DFT results

When [Ni(NH₃)₂(H₂O)₄]²⁺ in aqueous solution (octahedral triplet, two unpaired electrons) is calculated with B3LYP-D4/C-PCM with no outer waters, the d(Ni–NH3) is 2.077 Å, the d_min(Ni–OH2) is 2.126 Å and the d_max(Ni–OH2) is 2.140 Å.
We ran B3LYP-D4/C-PCM with no outer waters on [Ni(NH₃)₆]²⁺ in aqueous solution (octahedral triplet, two unpaired electrons) and found that its d(Ni–NH3) is 2.158 Å.